compound, symmetry, case, method, remark, electron effective mass [mₑ]
tetragonal B₂NP, P4̄m2, +0.8% (001) biaxial strain, GFN1-xTB (tight binding), -, 0.63
cubic LiNbIrIn, F4̄3m, -, mBJ, -, 0.30
InGa4AlP6, P3m1, -, HISS, -, 0.37
trigonal Pb₃SrNb₂O₉, P3̄m1, -, SG4, -, 0.51
tetragonal Cs₂SeI₄, I4/mmm, -, r²SCAN+D4, -, 0.58
monoclinic Sr₃In₂As₄, C2/m, -, r2SCAN meta-GGA, -, 0.34
rhombohedral ScInO₃, R3̄, -, r2SCAN meta-GGA, -, 0.45
orthorhombic Al₅Bi₃Se₃, Pmm2, -, r2SCAN meta-GGA, -, 0.10
triclinic Ga₂SnSi₃O₁₁, P1, -, r²SCAN+rVV10, -, 0.57
rhombohedral ZnGeN₂, R3̄m, -, HSE06 hybrid DFT, -, 0.33
CsTlBa2Br6, R3, -, r²SCAN-L, -, 1.12
monoclinic Ga₄AlAs₂Sb₃, Cm, -, GGA-PBEsol, doubtful: the gap is so narrow that the bands may be inverted, 0.02
hexagonal NaBeN, P6₃/mmc, -, AK13, -, 0.42
trigonal Hf₂SnSSe₅, P3m1, -, DFT-LDA, doubtful: the gap is so narrow that the bands may be inverted, 0.40
orthorhombic Al₄PAs₃, Pmm2, -, DFT-LDA, -, 0.37
Li2AgAsS4, I-42m, -, GGA-PBEsol, -, 0.49